At the r2SCAN-D4//ωB97X-D3(BJ) level, the gas-phase ligand exchange NiH(tmeda)Cl + SiH4 → NiH2(tmeda) + SiH3Cl (tmeda: tetramethylethylenediamine) (remark: not checked against measurements; a ground state's spin is unsure) shows a molar reaction enthalpy ΔrH at T = 298 K of 37.5 kJ mol⁻¹.

According to PBE0-D3(BJ)//ωB97X-D3(BJ), the gas-phase ligand exchange MoH2Cp2 + Al(N(CH3)2)3 → MoH(N(CH3)2)Cp2 + AlH(N(CH3)2)2 (remark: not checked against measurements) has a molar reaction enthalpy ΔrH at T = 298 K of 118.2 kJ mol⁻¹.

At the PW6B95-D3(BJ)//ωB97X-D3(BJ) level, the gas-phase protolysis ScCp3 + N2H4 → Sc(NH2NH)Cp2 + CpH (remark: the same calculation in ωB97M-V missed its lab check on transition metals' reaction enthalpies) shows a molar reaction enthalpy ΔrH at T = 298 K of 1.0 kJ mol⁻¹.

According to r2SCAN-D4//ωB97X-D3(BJ), the gas-phase protolysis Sc(NH2)2Br + NH3 → Sc(NH2)3 + HBr (remark: the same calculation in ωB97M-V missed its lab check on transition metals' reaction enthalpies) has a molar reaction enthalpy ΔrH at T = 298 K of 128.7 kJ mol⁻¹.